Computed values

At the PET-OMat-S (machine-learned potential) level, a (11-20)-oriented surface of Ti3HfCN3 (space group R3m) (film 4.6 angstroms in thickness) shows a surface energy of 2.93 J/m². At the PBE+D3(BJ) level, a (110)-oriented surface of GaAs (gallium monoarsenide) (film 14.2 angstroms in thickness) shows an E_vac − E_VBM of 4.86 eV. Experimentally, the (110) surface of GaAs (F-43m) has an ionisation energy of 5.4 eV (single crystal, (110) face, cleaved surface, photoelectric yield spectra). At the PET-OMat-S (machine-learned potential) level, a neutral Al vacancy (site 1 of 3) in GaAl3N4 (space group P3m1) (supercell size: 32 atoms, reference: pure elements) shows an E_form of 8.87 eV. At the DFT (LDA) level, a neutral O vacancy (site 2 of 3) in PdNb2O3S3 (space group Cm) (supercell size: 27 atoms, reference: pure elements) shows an E_form of 3.68 eV.